Crystal	Symmetry	Case	Theory	Direction-averaged Drude plasma frequency [eV]	Unscreened plasma energy in the basal plane [eV]	ħω_p,c [eV]	⟨ρλ⟩ (orientational average) [10⁻¹⁶ Ω m²]	(ρλ)_ab [10⁻¹⁶ Ω m²]	Bulk resistivity × MFP, c direction [10⁻¹⁶ Ω m²]
rhombohedral Sb	R3̄m, No. 166	at 1 GPa	r2SCAN	2.565	2.941	1.562	77.32	59.82	186.5